DFT results

Q: What does rev-vdW-DF2 give for a sheet of CdI2-type platinum diselenide (2 layers)?
A: The cleavage energy is 0.5 J m⁻².

Task: estimate the PBEsol result for RbMoRuAs2(100) [I-4m2, #119] (5.8 Å film).
Answer: D(E) averaged from about 0.2 eV below to about 0.2 eV above EF 1.104 states/eV per atom

Task: estimate the HSEsol result for Cd2SeTe [P3m1].
Answer: calculated min. direct gap 0.905 eV

Q: What does SevenNet-l3i5 (machine-learned potential) give for the (010) facet of diplatinum silicide (Pt2Si) [Pnma, #62] (5.5 Å film)?
A: The surface energy per unit area is 1.4 J m⁻².